First-principles data

Q: What does DFT (PBEsol) give for In2 P1 Sb1 (No. 166)?
A: The K0 is 66 GPa.